Calculations on MgNaGeTe3 in P-31m with r2SCAN yield a ρ of 4.55 g/cc, an energy above the convex hull of competing phases of -17 meV per atom and a cohesive energy per atom of 2.97 eV per atom.
In the lab, Ba3MgNb2O9 (P-3m1) shows a density of 6.211 g/cm³ (hexagonal perovskite, ceramic, X-ray density). Calculations on 1:2 ordered perovskite barium magnesium niobate with r2SCAN yield a ρ of 6.18 g/cc, an energy above the convex hull of competing phases of -58 meV per atom and a cohesive energy per atom of 6.30 eV per atom.
With r2SCAN+rVV10, we obtain for Cs2GeI2Cl2 in Cmcm a ρ of 3.99 g/cc and a cohesive energy per atom of 3.10 eV per atom.
With PBEsol, we obtain for Zr4AlN3 in P63/mmc a ρ of 6.47 g/cc, an energy above the convex hull of competing phases of 4 meV per atom and a density of states at the Fermi energy of 0.23 per eV per atom.